Calculated properties

Calculations on orthorhombic Al3YSrO7 [No. 35] with r²SCAN yield a calculated smallest direct gap of 5.18 eV.
Calculations on tetragonal ZnRb2Cl2F2 [No. 139] with r²SCAN yield a cell volume per atom of 21.6 Å³/atom.
With r²SCAN, we obtain for tetragonal InRh3La2Ge4 [No. 115] an interband contribution to ε_2 at 0.5 eV of 55, an interband contribution to ε_2 at 0.75 eV of 38, an interband contribution to ε_2 at 1 eV of 27, an interband contribution to ε_2 at 1.25 eV of 23, an interband contribution to ε_2 at 1.5 eV of 17 and an interband contribution to ε_2 at 2 eV of 12.
Calculations on orthorhombic SnZnY2Ge [No. 59] with r²SCAN yield an elastic shear modulus of 42.0 GPa, a Young's modulus E of 105 GPa, a Poisson's ratio ν of 0.25, a mass density of 5.92 g/cm3, a hydrostatic bulk modulus of 70.3 GPa and an elastic anisotropy (universal index) of 0.15.
With r²SCAN, we obtain for rhombohedral SnY2C [No. 166] an ω_p of 4.35 eV, a root mean square (RMS) electron velocity on the Fermi surface of 7.67 ×10⁵ m/s, a ρ_0 × λ of 23.2 ×10⁻¹⁶ Ω m², a lowest Drude plasma frequency of 1.44 eV, a maximum Drude plasma frequency of 5.23 eV and a ρλ product along the best axis of 16.5 ×10⁻¹⁶ Ω m².
Calculations on triclinic Ag3P2O8 [No. 2] with r²SCAN yield an Ag 4d orbital occupancy per atom of 9.4, a silver 4d band centre (filled states only, Fermi level at zero) of -3.08 eV, a P 3p orbital occupancy per atom of 1.0, a phosphorus 3p band centre (filled states only, Fermi level at zero) of -5.94 eV, an O 2p orbital occupancy per atom of 5.0 and an oxygen 2p band centre (filled states only, Fermi level at zero) of -3.96 eV.
With r2SCAN+rVV10, we obtain for triclinic CaB2O(OH)6·2H2O [No. 2] an elastic tensor component C45 of 0.6 GPa, an elastic tensor component C46 of 0.8 GPa and an elastic tensor component C56 of -2.2 GPa.
Calculations on monoclinic C16H18O8Zn [No. 5] with r2SCAN+rVV10 yield a Zn 3d orbital occupancy per atom of 10, a DOS-weighted average of E − E_VBM over occupied Zn 3d states of -5.04 eV, a H 1s orbital occupancy per atom of 0.6, a DOS-weighted average of E − E_VBM over occupied H 1s states of -6.00 eV, a C 2p orbital occupancy per atom of 2.7 and a DOS-weighted average of E − E_VBM over occupied C 2p states of -4.94 eV.